First-principles data

r2SCAN+rVV10 with HSE06 band edges gives a P6/mmm YSi2 (10-10)/P63/mmc BN (0001) stack (remark: this method failed a lab check: a barrier's change between two metals on one substrate) a barrier height Φ_Bn of 3.15 eV and a barrier height Φ_Bp of 2.37 eV.